Calculated properties

1. Cu2HgSnSe2S2 (Fmm2), -0.8% biaxial strain in the (001) plane: DFT-PBEsol strain energy per atom 0.656 meV per atom, mean in-plane normal stress in the tension-positive convention -0.535 GPa
2. Ti₆NiAl (Pm3̄, no. 200), -0.5% biaxial strain in the (001) plane: MEAM (force field) strain energy per atom 0.761 meV per atom, mean in-plane normal stress in the tension-positive convention -1.519 GPa
3. Na2ZnBr4 (Cmmm), +1% biaxial strain in the (001) plane: DFT-r2SCAN strain energy per atom 0.423 meV per atom, mean in-plane normal stress in the tension-positive convention 0.339 GPa
4. CdGeP₂ chalcopyrite, +2.4% biaxial strain in the (110) plane: PET-OMAD-S (machine-learned potential) strain energy per atom 10.49 meV per atom, mean in-plane normal stress in the tension-positive convention 3.103 GPa
5. CaAg₂GeS₄ (I4̄2m, no. 121), -1% uniaxial strain along [001]: DFT-r2SCAN strain energy per atom 0.431 meV per atom, longitudinal stress in uniaxial tension (+) or compression (−) -0.555 GPa
6. Si₇Ge₂Sn₅ (R3m, no. 160), -2.4% biaxial strain in the (10-10) plane: PET-OMat-S (machine-learned potential) strain energy per atom 12.13 meV per atom, mean in-plane normal stress in the tension-positive convention -3.145 GPa
7. V₅Ni (P6₃/mmc, no. 194), +3.6% shear strain between [1-100] and [0001]: MACE-MPA-0 (machine-learned potential) strain energy per atom 2.307 meV per atom, shear stress 1.556 GPa
8. BaCaMnCoO₅ (I4/mmm, no. 139), +2% uniaxial strain along [001]: DFT-PBEsol (remark: doubtful) strain energy per atom 2.259 meV per atom, longitudinal stress in uniaxial tension (+) or compression (−) 3.149 GPa